Calculated properties

unimolecular rate theory on ωB97M-V//PBE0-D3(BJ) predicts that gaseous cyclo[CH(SiH3)CHCHCHCH] (10 Pa in N2 diluent (100 Pa)) (remark: this method missed its lab check on main-group rates; faster routes may be missing) has a log10 of the upper-bound overall first-order rate of one-step unimolecular decomposition in s⁻¹ at 100 °C of -23.0, a log10 of the upper-bound overall first-order rate of one-step unimolecular decomposition in s⁻¹ at 200 °C of -14.2, a log10 of the upper-bound overall first-order rate of one-step unimolecular decomposition in s⁻¹ at 300 °C of -8.4, a log10 of the upper-bound overall first-order rate of one-step unimolecular decomposition in s⁻¹ at 400 °C of -4.4 and a T at which k_uni,max = 0.01 s⁻¹ (upper bound, all one-step unimolecular decomposition channels) of 480 °C. optB88-vdW//rev-vdW-DF2 predicts that the reaction SiHF3* → SiHF2* + F* on Ru(0001) (remark: not checked against measurements) has a ΔE_rxn (species adsorbed separately) of -0.50 eV. ωB97M-V//ωB97X-D3(BJ) predicts that the gas-phase dissociative electron attachment e⁻ + ZnCl(hmds) → Zn(hmds)⁻ + Cl (hmds: bis(trimethylsilyl)amido) (remark: not checked against measurements) has a thermodynamic energy threshold E_thr at 0 K of 2.84 eV. PBEsol predicts that polar orthorhombic (Pca21) Hf0.5Zr0.5O2 with C on 6.25% of the cation sites (stress-free, one quasi-random Hf15Zr15C2O64 cell, single domain, axis 1 the long one and 3 along the polarization as counted from fluorite) (remark: not checked against measurements) has a piezoelectric tensor component e33 of -0.73 C/m2, a piezoelectric tensor component e31 of -1.22 C/m2, a piezoelectric tensor component e32 of -1.13 C/m2, a piezoelectric tensor component e15 of -0.20 C/m2 and a piezoelectric tensor component e24 of 0.53 C/m2. transition-state theory on rev-vdW-DF2//r2SCAN+rVV10 predicts that the reaction Ru(tmm)(CO)3 → Ru(tmm)(CO)2* + CO (Ru(tmm)(CO)3 = tricarbonyl(trimethylenemethane)ruthenium) at a full inhibitor layer of butylphosphonic acid (bound by BuPO3H2 + OH* → PC4H10O3* + H2O; 0.7 per nm²) on methylated amorphous SiO2 (a model of SiOCH), with 2.8 Si-CH3 and 1.4 OH per nm² (1.45 nm² cell, gas at 10 Pa) (remark: not checked against measurements; one patch of a glass that a learned potential made; the slab may have a lower form; with estimated vibrations) has an Arrhenius E_a of the reaction from the adsorbed state at 250 °C of 1.88 eV, a log10 of the rate constant from the adsorbed state in s⁻¹ at 250 °C of -5.1, a log10 k_r (reverse reaction, k_r in s⁻¹) at 250 °C of 11.9, a −k_B d ln k_des/d(1/T) of the gaseous product at 250 °C of 0.13 eV, a lg(k_des/s⁻¹) for gaseous product desorption, T = 250 °C of 12.8 and a log10 of the reactive uptake coefficient at 250 °C of -18.8. LAK on r2SCAN geometries predicts that an O atom (bonded to 1 In, 1 Ga and 1 Zn at 1.83 to 2.13 Å) in amorphous In-Ga-Zn oxide (In:Ga:Zn = 2:1:1) (defect-free, quenched sample 2) (remark: such values missed their lab check; a learned potential made the glass) has a ¹⁷O quadrupole coupling constant (C_Q) of 4.72 MHz. r2SCAN-D4//ωB97X-D3(BJ) gives the gas-phase dissociative electron attachment e⁻ + Mg(OH)(OEt) → Mg(OH)⁻ + OEt (remark: not checked against measurements; a structure keeps a stray imaginary mode) a thermodynamic energy threshold E_thr at 0 K of 2.74 eV. rev-vdW-DF2 on r2SCAN+rVV10 geometries predicts that one NO molecule in vitreous Si4O5N2 (at one cell's bottleneck, in a ring of 7 Si, 4 N and 3 O atoms, centred 1.99 Å from the nearest atom of the undisturbed glass, closest contact N to N 2.38 Å) (remark: not checked against measurements; a learned potential made the glass; the search can miss sites where the gas takes an electron or reacts) has an E_a for permeation (highest transition state on the easiest route through the glass vs. the free gas) of 1.05 eV and a diffusion activation energy E_D (maximum along the most favourable pathway through the glass, measured from the most stable site) of 1.38 eV. r2SCAN predicts that wurtzite AlN with 16.7% Ca and 16.7% Zr on the cation sublattice (cell and ions relaxed to zero stress, one Al32Ca8Zr8N48 SQS cell, single ferroelectric domain) (remark: not checked against measurements) has a piezoelectric tensor component e33 of 1.67 C/m2, a piezoelectric tensor component e31 of -0.75 C/m2, a piezoelectric tensor component e15 of -0.32 C/m2 and an e31,eff of a substrate-clamped thin film of -1.60 C/m2. PBEsol + transition-state theory with r2SCAN vibrations gives an extra Si atom adsorbed on the terminating Si layer of MnP-type RhSi(011) (without reconstruction, thermodynamically most stable termination) (remark: the same calculation in r2SCAN missed its lab check on pure metals' adatoms) a decimal logarithm of the defect diffusivity in cm²/s for surface migration along [100] at 300 °C of -14.5, a base-10 logarithm of the surface mass-transport coefficient δD in cm³ s⁻¹ in the [100] direction at 100 °C, stoichiometric material of -35.6, a base-10 logarithm of the surface mass-transport coefficient δD in cm³ s⁻¹ in the [100] direction at 300 °C, stoichiometric material of -26.4 and a base-10 logarithm of the surface mass-transport coefficient δD in cm³ s⁻¹ in the [100] direction at 400 °C, stoichiometric material of -23.9. r2SCAN+rVV10 predicts that m-phase HfO2 with P21/c symmetry (film constrained in plane to the (101) net of the polar phase, biaxially strained by -1%, in its own energetically favored orientation) (remark: not checked against measurements; the monoclinic phase is strongly distorted) has a ΔE vs. polar Pca21 film of 54.8 meV per formula unit. PBEsol on HSE06 geometries gives Ge_Si-V_C in 4H-carborundum (4H polytype, charge +1, spin 1/2, on the hexagonal site of Si and the quasi-cubic site of C, about Cs symmetry, nucleus: C with 3 Si at 1.87 to 1.88 Å and 1 Ge at 1.95 Å, 3.75 Å from the atom with the most spin, mean of 2 alike) an isotropic HFCC for ¹³C of 21.9 MHz, a b(¹³C) (where A∥ = a + 2b) of 3.91 MHz and a Voronoi spin population of the atom of 0.041 electrons. LAK on r2SCAN geometries gives an O atom (bonded to 1 In and 2 Ga; 3.45 Å from the defect) at an O vacancy (charge +2; the missing O was bonded to 2 In, 1 Ga and 1 Zn; nearest metals Ga at 2.2 Å, In at 2.3 Å, In at 2.6 Å, Zn at 3.7 Å and Zn at 3.7 Å) in a-InGaZnO4 (low density, 5.53 g/cc) (remark: such values missed their lab check; a learned potential made the glass; includes a lasting rearrangement of the glass) a ¹⁷O quadrupole coupling constant (C_Q) of 4.13 MHz. r2SCAN+rVV10 on rescaled r2SCAN geometries gives iridium dioxide (space group P42/mnm) a ΔE_f of -0.94 eV atom⁻¹. Experiment gives it a formation enthalpy of -249.4 kJ/mol. r2SCAN on PBEsol geometries gives randomly placed Al vacancies in TiAl (space group P4/mmm) (11.8 per 100 lattice sites, or 24% of the Al sites) (remark: the lattice partly rebuilt itself on relaxing; a cell changed shape, which a film might not allow) an approximate Ti share of the projected DOS at the Fermi level of 98 % and an approximate Al share of the projected DOS at the Fermi level of 2 %. PBE0-D3(BJ)//ωB97X-D3(BJ) predicts that the dissociative attachment process e + NiCl2(C2H4) → Cl⁻ + NiCl(C2H4) in the gas phase (remark: not checked against measurements) has a thermodynamic energy threshold E_thr at 0 K of -0.88 eV. r2SCAN gives C_Si-H_i in β-trisilicon tetranitride (in the q = +1 charge state) a Si Bader charge (one atom, 3.2 Å from the defect center) of 3.07 e, a Si Bader charge (one atom, 3.3 Å from the defect center) of 3.08 e and a Si Bader charge (one atom, 3.5 Å from the defect center) of 3.08 e. B3LYP-D4/C-PCM gives the second transition state in the aqueous cleavage of the Si-N bond of Si(OSi(OH)3)(OH)2-NHSiH3 (a cluster model of nitride with silica on it) by H3PO4 (3 further explicit waters, etchant at 1 mol/L, associative path; at this point: Si-N breaks) a distance between the central Si and the leaving N of 2.491 angstrom and an unsigned wavenumber of the imaginary mode of 136 1/cm. r2SCAN gives Cl-doped amorphous In-Zn-O (one Cl_O, In:Zn = 5:1) (charge +1, as a chloride ion, with Cl bonded to Zn at 2.36 Å, In at 2.58 Å, In at 2.64 Å) (remark: a learned potential made the glass) a highest harmonic wavenumber of the defect with the host atoms frozen of 264 1/cm and a net charge on that Cl (Bader partitioning) of -0.66 e. scalar-relativistic r2SCAN predicts that a neutral S atom interacting with a neutral Au atom in vacuum (lowest electronic state found, unrestricted calculation) has a ⟨S^2⟩ at 0.7 Å separation of 0.75, a ⟨S^2⟩ at 0.8 Å separation of 0.75, a ⟨S^2⟩ at 0.9 Å separation of 0.76, a ⟨S^2⟩ at 1 Å separation of 0.76, a ⟨S^2⟩ at 1.1 Å separation of 0.76 and a ⟨S^2⟩ at 1.2 Å separation of 0.76. HSE06 ΔSCF on r2SCAN geometries predicts that a Ga atom (neighbours O at 1.78, 1.83, 1.88 and 2.04 Å; nearest metal Ga at 2.85 Å; 3.0 Å from the defect) at an O vacancy (charge +2; the missing O was bonded to 1 In and 2 Ga; nearest metals Ga at 2.2 Å, In at 2.6 Å, Ga at 3.0 Å, Zn at 3.4 Å and In at 3.5 Å) in amorphous oxide with a metal composition of In:Ga:Zn = 1:3:2 (remark: not checked against measurements; a learned potential made the glass; includes a lasting rearrangement of the glass; without the cell's charged background, about 0.2 eV higher per unit of positive charge) has a core-electron binding energy shift ΔCEBE of Ga 2p from the Ga mean in the defect-free film of 0.69 eV. DD-PBE0 on HSE06 geometries predicts that a vacancy of Ti in tetragonal SrTiO3 (space group I4/mcm) (charge -1, spin 1/2, about C1 symmetry, nucleus: O with 1 Ti at 1.76 Å and 4 Sr at 2.58 to 2.71 Å, 3.47 Å from the atom with the most spin) (remark: this charge is never the stable one; the state is in doubt; some of the distortion may be the host's own) has an isotropic ¹⁷O hyperfine constant A_iso of -4.63 MHz, a ¹⁷O dipolar hyperfine coupling T (A∥ = a_iso + 2T) of -1.83 MHz, a ¹⁷O quadrupole coupling constant of 1.90 MHz and a Voronoi spin population of the atom of 0.010 electrons. r2SCAN+rVV10 gives dichlorobis(cyclopentadienyl)hafnium adsorbed on bare Mo(110) slab (slab cell with a surface area of 1.12 nm²) a nearest-neighbour distance from the molecule's Cl to surface Mo of 2.51 angstrom, a nearest-neighbour distance from the molecule's Hf to surface Mo of 3.23 angstrom, a largest relative Hf–Cl bond length change (elongation) in the adsorbed molecule of 13 % and a q_Bader of the adsorbed molecule of -0.58 e. r2SCAN on r2SCAN+rVV10 geometries gives an N atom (in C6H18N3Zr; bonded to 2 C and Zr, and to Zr of the surface; one of 2 alike) of the adsorbed product of the step O-H* + Zr(NMe2)4 → O-Zr(NMe2)3* + HNMe2 on hydroxylated m-ZrO2(-111) slab with 4.5 bridge-bonded OH per nm² of surface (adsorbate coverage of 0.75 per nm²) (remark: the product may have lower forms) a Bader atomic charge q(N) in the electronic ground state of -1.31 e, a net Bader charge of the core-ionized nitrogen atom, core-hole charge included of -1.22 e, a gain in QTAIM electron population of the adsorbate due to the core hole (exaggerates the charge transfer) of 0.22 and an initial-state N 1s CLS range over like atoms (max − min) of 0.16 eV. harmonic transition-state theory on r2SCAN+rVV10//rev-vdW-DF2 predicts that the reaction (CH3)3CNH2* → CH3C(CH2)(CH3)NH2* + H* on N/Ti-terminated TiN(100) (remark: the same calculation in rev-vdW-DF2 missed its lab check on barriers) has a log10 of the forward rate coefficient in s⁻¹ at 200 °C of -1.1, a log10 of the forward rate coefficient in s⁻¹ at 300 °C of 1.2, a log10 of the forward rate coefficient in s⁻¹ at 400 °C of 2.8, a log10(k_rev/s⁻¹) at 300 °C, per site at unit coverages of 6.3 and a log10 of the reaction probability per gas-surface collision at 300 °C of -6.0. harmonic transition-state theory on RPBE//rev-vdW-DF2 gives the surface step AlH(CH3)2Br* + ScBr2* → Al(CH3)2Br* + ScHBr2* on the Al/Sc-terminated (111) face of Al3Sc (remark: the saddle is only one stage's, and another may be higher; the barrier may be too low, as DFT didn't follow the whole path; DFT didn't follow the whole path) a log10(k_f/s⁻¹) at 200 °C, per site at unit coverages of 11.3, a log10(k_f/s⁻¹) at 300 °C, per site at unit coverages of 11.5, a log10(k_f/s⁻¹) at 400 °C, per site at unit coverages of 11.7 and a log10(k_rev/s⁻¹) at 300 °C, per site at unit coverages of 10.6. detailed balance with unit sticking on r2SCAN+rVV10//rev-vdW-DF2 gives tmeda adsorbed on Co(0001) (tmeda: tetramethylethylenediamine) (remark: the same calculation in rev-vdW-DF2 missed its lab check on binding energies) a log10(k_d/s⁻¹) for desorption at 200 °C of 0.8, a log10(k_d/s⁻¹) for desorption at 300 °C of 3.9 and a log10(k_d/s⁻¹) for desorption at 400 °C of 6.1. r2SCAN ΔSCF on r2SCAN+rVV10 geometries predicts that an O atom (in C9H21O3Ti; bonded to C and Ti; accepting an H bond from O; one of 3 alike) of the adsorbed product of the step O-H* + Ti(OiPr)4 → O-Ti(OiPr)3* + iPrOH on hydroxylated α-Al2O3(0001) surface with 15.3 bridging OH groups per nm² (adsorbate coverage of 0.73 per nm²) (remark: its lab check passed, but had no case like this; the product may have lower forms) has an O 1s BE (vs. E_vac of the adsorbate-free surface, one-point calibration to experiment) of 534.88 eV, an O 1s chemical shift referenced to the substrate's own O 1s line of 0.64 eV, an initial-state contribution to the O 1s core-level shift relative to the substrate peak of 0.96 eV and a relaxation contribution to the O 1s chemical shift with respect to the substrate peak of -0.32 eV. r2SCAN+rVV10//rev-vdW-DF2 predicts that C-covered Al3Ti(110) surface with Al termination (atomic C adlayer) (lateral cell area: 1.4 nm²) (remark: not checked against measurements; the surface itself rearranges; may be far too high, as forms that rebuild the surface were set aside) has an average formation energy per adsorbate with respect to CH4 and H2 gases, 11.4 adsorbates/nm² of 1.88 eV. HSE06-D3(BJ)//r2SCAN+rVV10 predicts that (110) CuI (A = 1.52 nm² per surface cell) has a slab VBM vs. vacuum of -5.78 eV and a lowest empty electronic level of the slab, measured from vacuum of -2.23 eV. r2SCAN+rVV10 predicts that the reaction N-H* + HfCp(NMe2)3 → N-Hf(NMe2)3* + CpH (HfCp(NMe2)3 = (cyclopentadienyl)tris(dimethylamido)hafnium) on AlN(0001) with 3/4 ML NH2 and 1/4 ML NH3 on the top-layer Al atoms (slab cell with a surface area of 1.00 nm²) (remark: not checked against measurements; the polar slab has an unscreened field) has an energy of the separated products relative to the separated reactants, with surface annealing of 0.49 eV. r2SCAN+rVV10 predicts that bismuth-doped tetragonal Hf0.5Zr0.5O2 (space group P42/nmc) with Bi on 12.5% of its cation sites and compensating vacancies on 3.12% of its O sites (no applied stress, one SQS realization with cell contents Hf14Zr14Bi4O62) (remark: the tetragonal cell is distorted, and is tetragonal only on average) has a mean q_B(Bi) of 1.97 e, a mean q_B(Hf) of 2.73 e, a mean q_B(Zr) of 2.69 e and a mean q_B(O) of -1.35 e.